Calculated properties

* intermediate in the gas-phase ligand metathesis ScCl3 + In(CH3)3 → Sc(CH3)Cl2 + In(CH3)2Cl, spin singlet, original and newly formed bonds coexisting: ωB97X-D3(BJ) S − S(separated reactants) at 298 K and 1 bar -179.3 J/(mol K), sum of Hirshfeld charges on the atoms of the first reactant -0.18 e
* product complex of the gas-phase silylation WH2Cp2 + Si2Cl6 → WH(SiCl3)Cp2 + SiHCl3, multiplicity: singlet: ωB97X-D3(BJ) S − S(separated reactants) at 298 K and 1 bar -170.0 J/(mol K), sum of Hirshfeld charges on the atoms of the first reactant 0.23 e
* Zr(NH2)3Cl···NH3 precursor complex on the gas-phase protolysis pathway to Zr(NH2)4 + HCl, multiplicity: singlet: ωB97X-D3(BJ) S − S(separated reactants) at 298 K and 1 bar -130.8 J/(mol K), sum of Hirshfeld charges on the atoms of the first reactant -0.24 e
* gas-phase SiHCl2CH3···Al(CH3)3 adduct formed prior to ligand exchange to SiHCl(CH3)2 and Al(CH3)2Cl, multiplicity: singlet: ωB97X-D3(BJ) S − S(separated reactants) at 298 K and 1 bar -161.1 J/(mol K), sum of Hirshfeld charges on the atoms of the first reactant 0.20 e